Calculated properties

formula & space group & system & theory & remark & result \\
\hline
CaY$_2$O$_4$ & Fd-3m & vanadium on the Y site, 1 of 16 replaced & r2SCAN+rVV10 & - & net μ$_{spin}$ per cell 2 μ_B; largest on-site spin moment 1.689 μ_B \\
CsBiO2 & C2/c & neutral Cu interstitial, 32-atom cell & DFT-PBEsol & - & net μ$_{spin}$ per cell 1 μ_B; largest on-site spin moment 0.155 μ_B \\
Rb$_4$MnBr$_6$ & R-3c & $\mathrm{O_{i}}^{0}$ defect, supercell size: 44 atoms & DFT-PBEsol & - & net μ$_{spin}$ per cell 20 μ_B; largest on-site spin moment 4.495 μ_B \\
SrTl$_2$SnCl$_6$ & R3 & $\mathrm{Pb_{Tl}}$ defect (site 2 of 2), 1 of 8 replaced & HLE17 & - & net μ$_{spin}$ per cell 1.005 μ_B; largest on-site spin moment 0.293 μ_B \\
YbNi2 & Fd-3m & neutral Yb vacancy, 24-atom cell & DFT-PBEsol & doubtful & net μ$_{spin}$ per cell 1.803 μ_B \\
NiAs-type BaO & - & $\mathrm{Lu_{Ba}}$ defect, with 4.17% lutetium & GAM & doubtful & net μ$_{spin}$ per cell 0.249 μ_B; largest on-site spin moment 0.004 μ_B \\
Ti$_5$Pt$_4$NiGe$_5$ & Cm & $\mathrm{Va_{Ge}}^{0}$ defect (site 2 of 5), supercell size: 45 atoms & r2SCAN+rVV10 & - & net μ$_{spin}$ per cell 2 μ_B; largest on-site spin moment 0.270 μ_B \\
Co3C2Se2O10 & C2/m & neutral Co-on-Se antisite, 34-atom cell & AM05 & doubtful: the moment doesn't fit the electron count, so bands are partly filled on this k-mesh & net μ$_{spin}$ per cell 18.5 μ_B; largest on-site spin moment 2.606 μ_B \\
AgBi$_3$O$_4$Br$_2$ & Amm2 & $\mathrm{Ge_{Bi}}$ defect (site 2 of 3), 1 of 9 replaced & DFT-PBEsol & doubtful: it relaxed to a cell whose proportions differ from the given one's by over 8% & net μ$_{spin}$ per cell 1 μ_B; largest on-site spin moment 0.184 μ_B \\
In$_6$P$_4$AsSb & P3m1 & $\mathrm{Sb_{In}}^{0}$ defect (site 5 of 6), supercell size: 36 atoms & DFT (LDA) & doubtful & net μ$_{spin}$ per cell 0.000 μ_B \\
GeNO$_2$ & Pm & $\mathrm{P_{Ge}}$ defect (site 2 of 2), 1 of 8 replaced & TM & doubtful: the moment doesn't fit the electron count, so bands are partly filled on this k-mesh & net μ$_{spin}$ per cell 0.556 μ_B; largest on-site spin moment 0.053 μ_B \\
Y2CoNiO6 & R-3 & Mg substituting for Ni, 1 in 4 & DFT-r2SCAN & - & net μ$_{spin}$ per cell 9.999 μ_B; largest on-site spin moment 1.506 μ_B \\
Mo$_2$CoNi & I4/mmm & $\mathrm{Mo_{Co}}^{0}$ defect, supercell size: 32 atoms & DFT-r2SCAN & doubtful & net μ$_{spin}$ per cell 7.355 μ_B \\
Ga$_2$S$_2$Te & I4$_1$md & $\mathrm{Ca_{Ga}}$ defect, with 25% calcium & AM05 & - & net μ$_{spin}$ per cell 1 μ_B; largest on-site spin moment 0.232 μ_B \\
rutile SnO$_2$ & - & $\mathrm{Mg_{Sn}}$ defect, 1 of 8 replaced & DFT-HSE06 & doubtful & net μ$_{spin}$ per cell 0.500 μ_B; largest on-site spin moment 0.103 μ_B \\
Fe3ZnC & Pm-3m & Au substituting for Zn, 1 in 8 & DFT-r2SCAN & doubtful & net μ$_{spin}$ per cell 57.18 μ_B \\
CuIn4MnSe8 & R3m & neutral In vacancy (4-fold site), 28-atom cell & HSE12s & - & net μ$_{spin}$ per cell 5.003 μ_B; largest on-site spin moment 4.238 μ_B \\
BaInCrF$_6$ & P3m1 & $\mathrm{Hg_{In}}$ defect, 1 of 6 replaced & DFT-PBEsol & doubtful: the cells may be in different spin or electronic states, so their differences needn't come from the stated change & net μ$_{spin}$ per cell 17 μ_B \\
Y$_2$CN$_2$O$_2$ & P6$_3$/mmc & $\mathrm{B_{C}}$ defect, 1 of 6 replaced & r2SCAN+rVV10 & - & net μ$_{spin}$ per cell 1 μ_B; largest on-site spin moment 0.204 μ_B \\
MgAl2O4 & I41/amd & Pt substituting for Al, 1 in 8 & N12 & - & net μ$_{spin}$ per cell 1 μ_B; largest on-site spin moment 0.553 μ_B \\
Rb$_2$LiAsO$_4$ & Cmc2$_1$ & $\mathrm{N_{O}}$ defect (site 3 of 3), 1 of 24 replaced & r2SCAN+rVV10 & doubtful: the cell isn't fully relaxed & net μ$_{spin}$ per cell 1 μ_B; largest on-site spin moment 0.632 μ_B \\
MnPtSe$_4$ & C2/m & $\mathrm{Cr_{Mn}}$ defect, 1 of 6 replaced & r2SCAN+rVV10 & not the ground state; doubtful: the moment doesn't fit the electron count, so bands are partly filled on this k-mesh & net μ$_{spin}$ per cell 17.74 μ_B; largest on-site spin moment 3.449 μ_B \\
LiNbO3-type ZnTiO$_3$ & - & $\mathrm{Bi_{Ti}}$ defect, 1 of 8 replaced & DFT-r2SCAN & - & net μ$_{spin}$ per cell 1 μ_B; largest on-site spin moment 0.142 μ_B \\
Pt3Ni & P-6m2 & neutral Pt vacancy (next to 3 Ni and 9 Pt), 36-atom cell & DFT-PBEsol & doubtful & net μ$_{spin}$ per cell 13.92 μ_B \\
BaYF$_5$ & C2/c & $\mathrm{Se_{F}}$ defect (2-fold site), 1 of 20 replaced & r2SCAN+D3(BJ)-ATM & - & net μ$_{spin}$ per cell 1 μ_B; largest on-site spin moment 0.709 μ_B \\
CaInVF$_6$ & P312 & $\mathrm{H_{i}}^{0}$ defect, supercell size: 27 atoms & DFT-r2SCAN & - & net μ$_{spin}$ per cell 7 μ_B; largest on-site spin moment 2.194 μ_B \\
skippenite (Bi$_2$Se$_2$Te) & R-3m & $\mathrm{P_{Se}}$ defect, 1 of 14 replaced & r2SCAN+rVV10 & doubtful & net μ$_{spin}$ per cell 0.500 μ_B; largest on-site spin moment 0.135 μ_B \\
KLiCrO$_4$ & I-4 & $\mathrm{Ta_{Cr}}$ defect, 1 of 4 replaced & DFT-r2SCAN & - & net μ$_{spin}$ per cell 1 μ_B \\
Li$_2$SrSe$_2$ & P-3m1 & $\mathrm{Sr_{i}}^{0}$ defect, supercell size: 30 atoms & WC & doubtful & net μ$_{spin}$ per cell 0.000 μ_B \\
Ca$_3$STe$_2$ & P-3m1 & $\mathrm{Li_{i}}^{0}$ defect, supercell size: 24 atoms & DFT-r2SCAN & doubtful: the moment doesn't fit the electron count, so bands are partly filled on this k-mesh & net μ$_{spin}$ per cell 0.665 μ_B; largest on-site spin moment 0.027 μ_B \\
GeO2 & Ama2 & In substituting for Ge, 1 in 12 & DFT (LDA) & - & net μ$_{spin}$ per cell 1 μ_B; largest on-site spin moment 0.608 μ_B \\
In$_2$Al$_4$N$_3$P$_3$ & P3m1 & $\mathrm{Fe_{Al}}$ defect (site 4 of 4), 1 of 12 replaced & mBEEF & doubtful: the moment doesn't fit the electron count, so bands are partly filled on this k-mesh & net μ$_{spin}$ per cell 4.875 μ_B; largest on-site spin moment 3.497 μ_B \\